Simulation summary

Task: estimate the revPBE+D3(BJ) result for the (001) surface of Cu2Zn (space group #63) (slab thickness = 5.5 Å) (remark: doubtful: it includes the strain energy of another functional's geometry).
Answer: surface energy σ 2.55 J/m²

Task: estimate the PBEsol result for CoZnTe2 (space group #160).
Answer: cell length a 4.133 Å, cell length c 20.26 Å, crystallographic density D_x 6.309 g/cm3, average nearest-neighbor distance ⟨d_NN⟩ 2.502 Å and separation of the closest pair of atoms 2.473 Å

Task: estimate the PW91 result for the (100) surface of α-cadmium sulphate (space group #31) (slab thickness = 6.6 Å) (remark: doubtful: it includes the strain energy of another functional's geometry).
Answer: surface energy σ 0.32 J/m²

Task: estimate the PW91 result for a neutral Te-on-Pb antisite in a sheet of PbSiCTe (36-atom cell) (remark: doubtful).
Answer: WF 3.08 eV